Calculated properties

GLLB-SC run on PtS4Sn (space group P2/m) finished: effective mass of electrons = 0.49 m₀
SevenNet-0 (machine-learned potential) run on HfNb2TiO8 (space group Pm), +2.4% uniaxial strain along [100] finished: volume = 12.1 Å³ per atom